First-principles data

Q: What does rev-vdW-DF2 give for Pb5Se4Te [C2/m] (remark: doubtful: it includes the strain energy of another functional's geometry)?
A: The formation energy per atom is -0.54 eV/atom.

Q: What does r²SCAN give for In5P2Sb3 [R3m]?
A: The formation energy per atom is -0.24 eV/atom.

Q: What does PBEsol give for beryllium mercury sulfide (BeHg3S4) [I-42m]?
A: The formation energy per atom is -0.38 eV/atom.

Task: estimate the HSE06 result for Rb6H4IBr [C2/m].
Answer: formation energy per atom -0.69 eV/atom

Task: estimate the PBEsol result for Pb3CdSnTe5 [R3m].
Answer: formation energy per atom -0.33 eV/atom

Task: estimate the PBEsol result for Sn2GeSe2S [Cm].
Answer: formation energy per atom -0.38 eV/atom

Task: estimate the r2SCAN+rVV10 result for intermetallic La2Ru2Zn [Immm].
Answer: formation energy per atom -0.26 eV/atom

Task: estimate the PBEsol result for Zn4SSeTe2 [Pmm2].
Answer: formation energy per atom -0.29 eV/atom

Q: What does BEEF-vdW give for KrH2 [P42/mnm]?
A: The formation energy per atom is 0.00 eV/atom.

Task: estimate the MACE-MPA-0+D3(BJ) (machine-learned potential) result for Al4TeSe2S [Pm].
Answer: formation energy per atom -0.61 eV/atom

Task: estimate the PBEsol result for intermetallic HfTiPdCu [P4mm].
Answer: formation energy per atom -0.39 eV/atom

Q: What does PET-OMat-S (machine-learned potential) give for barium iridium rhodium carbide (BaIrRhC2) [I-4m2]?
A: The formation energy per atom is 0.12 eV/atom.

Task: estimate the MACE-MPA-0 (machine-learned potential) result for lithium gallium oxide (LiGaO2) [I-42d].
Answer: formation energy per atom -2.15 eV/atom

Task: estimate the PBEsol result for intermetallic Au5In [P4/mmm].
Answer: formation energy per atom -0.06 eV/atom

Q: What does LDA give for YFe2GeSi [I4mm] (remark: doubtful: it includes the strain energy of another functional's geometry)?
A: The formation energy per atom is -0.70 eV/atom.

Task: estimate the PBEsol result for lutetium niobium oxide (LuNbO4) [P2/c].
Answer: formation energy per atom -3.20 eV/atom

Q: What does HSE06 give for tin hafnium telluride (Sn2HfTe6) [C2/m] (remark: doubtful: it includes the strain energy of another functional's geometry)?
A: The formation energy per atom is -0.33 eV/atom.

Q: What does PET-OMat-S (machine-learned potential) give for hafnium molybdenum carbide (HfMo3C4) [Cmmm]?
A: The formation energy per atom is -0.18 eV/atom.

Task: estimate the r²SCAN result for silver zinc gallium oxide (AgZn2GaO4) [I-42m].
Answer: formation energy per atom -1.45 eV/atom

Task: estimate the HSE06 result for intermetallic Mo2PtNi [Pmm2] (remark: doubtful: it includes the strain energy of another functional's geometry).
Answer: formation energy per atom -0.11 eV/atom

Task: estimate the HSE06 result for iridium antimonide (IrSb) [P63/mmc] (remark: doubtful: it includes the strain energy of another functional's geometry).
Answer: formation energy per atom -0.37 eV/atom

Q: What does MS-B86bl give for V5Ga [Cmmm]?
A: The formation energy per atom is -0.16 eV/atom.

Q: What does PET-OMat-S (machine-learned potential) give for InAl5N4P2 [R3]?
A: The formation energy per atom is -0.77 eV/atom.

Task: estimate the r²SCAN result for Sr3PbSe4 [Pmmm].
Answer: formation energy per atom -1.95 eV/atom

Task: estimate the PBEsol result for barium strontium silver arsenide (BaSrAg2As2) [P-3m1].
Answer: formation energy per atom -0.81 eV/atom

Q: What does WC give for TaWGe2Si2 [Cmmm]?
A: The formation energy per atom is -0.27 eV/atom.

Q: What does LDA give for CuCd2GaS4 [I-4]?
A: The formation energy per atom is -0.69 eV/atom.

Task: estimate the SevenNet-l3i5 (machine-learned potential) result for intermetallic Pt3Pd2 [P-3m1].
Answer: formation energy per atom -0.01 eV/atom

Q: What does r2SCAN+D3(BJ) give for HfW3S6Te2 [P3m1]?
A: The formation energy per atom is -0.85 eV/atom.

Task: estimate the PBEsol result for zirconium titanium nitride (ZrTiN2) [Pmmn].
Answer: formation energy per atom -1.91 eV/atom

Q: What does PBEsol give for intermetallic SrMgAu2Ga2 [P-3m1]?
A: The formation energy per atom is -0.61 eV/atom.

Task: estimate the AM05 result for Ca3BN3 [P4/mmm].
Answer: formation energy per atom -1.07 eV/atom